DFT results

| compound | symmetry | functional | result | expt. |
|---|---|---|---|---|
| (100) zinc-blende cadmium sulfide surface | - | r2SCAN+rVV10 | surface formation energy 0.74 J/m2 | - |
| trigonal silicon carbide | P-3m1 | r2SCAN | ρ 3.17 g/cm^3; E_coh per atom 6.34 eV/atom | SiC (hexagonal or cubic): density 3.217 g/cm³; SiC (phase not stated): cohesive energy 1185 kJ/mol |